Simulation summary

crystal	symmetry	theory	energy of mixing from BeSnPAs and MgSnPAs in the Cc structure [meV/atom]
MgBeSn2P2As2	P1	B3PW91	25.44